First-principles data

Q: What does hybrid DFT (HSE06) give for Sr2ScBiO6 (Fm-3m)?
A: The lattice parameter a is 8.236 angstrom, the density is 6.245 g/cm³ and the ⟨d_NN⟩ is 2.226 angstrom.

Q: What does DFT-PBEsol give for Hg1 Pb1 Te4 Zn2 (C2/m)?
A: The calculated E_g is 0.00 eV.